HISS gives CaMnCr4Se8 (space group F-43m) (+1% uniaxial strain along [111]) a calculated band gap of 1.59 eV.
PBEsol gives Zn$_3$CuTe$_4$ (space group P-43m, cubic) (biaxial ε$_∥$ = +2%, (110) plane) an energy relative to the unstrained cell of 4.579 meV/atom and a mean in-plane stress, positive in tension of 1.391 GPa.
SevenNet-l3i5+D3(BJ) (machine-learned potential) predicts that CuNbF6 (space group Fm-3m) has a volume of 17.2 Å³/atom.
HSE06 predicts that CsZnTlF4 (space group I4mm) (+2% uniaxial strain along [001]) has a calculated band gap of 5.39 eV.
PBEsol gives Mg$_2$Na$_2$AsSb (space group P4mm, tetragonal) a lattice constant a of 4.496 Å, a lattice constant c of 7.391 Å, a density of 3.238 g/cm³ and a mean distance to the nearest neighbour of 2.857 Å.
HSEsol+SOC predicts that TiZr$_2$Ca$_3$N$_6$ (space group C2/m, monoclinic) has a calculated band gap of 1.10 eV.
r²SCAN+SOC predicts that RhRuCa$_2$N$_2$ (space group Pmmm, orthorhombic) has a volume of 15.8 Å³/atom.
r2SCAN gives Cu$_3$PtSr$_2$ (space group R-3m, rhombohedral) a resistivity from phonons at 300 K (in the basal plane) of 68.18 μΩ cm, a resistivity from phonons at 300 K (along c) of 34.95 μΩ cm, an electron-phonon coupling constant λ of 0.431 and an electrons' mean free path at 300 K of 5.053 nm.